First-principles data

P-3m1 PtSe2(0001) on R-3c Al2O3(0001) by r2SCAN+rVV10 -> shortest interfacial contact distance 2.75 Å, interface dipole -0.42 eV
P4/nmm ZrSiSe(001) on Cmcm BaPd(010) by r2SCAN+rVV10 -> work of separation 0.94 J/m^2, shortest interfacial contact distance 3.13 Å, ΔΦ (ZrSiSe relative to BaPd) 2.75 eV
Rh contact on ZnTe(110) by r2SCAN with HSE06 band edges (remark: this method failed a lab check: a barrier's change between two contacts on one III–V crystal; this method failed a lab check: a barrier's change between two nitrides or other such compounds on Si or Ge) -> ΦBn 1.21 eV, ΦBp 0.75 eV
P6/mmm MgB2(10-10) on I-42d AgInS2(101) by r2SCAN+rVV10 with HSE06 band edges (remark: this method failed a lab check: a barrier's change between two metals on one substrate) -> ΦBn -0.17 eV, ΦBp 1.62 eV
PtTi on amorphous HfO2 by r2SCAN with HSE06 band edges (remark: a learned potential made the glass; doubtful) -> ΦBp 4.095 eV
Pnma Ni2Si(001) on Pmc21 ScAlN2(100) [wurtzite (11-20)] by r2SCAN+rVV10 (remark: this method failed a lab check: work of separation) -> work of separation 2.50 J/m^2
Fd-3m Ge(100) on I-42d ZnSnP2(100), fit 2 by r2SCAN+rVV10 (remark: this method missed its lab check) -> VBO (Ge relative to ZnSnP₂) 0.66 eV, CBO (Ge relative to ZnSnP₂) -0.26 eV
Immm Na2PtO2(001) on P2/c MgWO4(010) by r2SCAN+rVV10 -> work of separation 0.83 J/m^2, shortest interfacial contact distance 2.23 Å, interface dipole -1.74 eV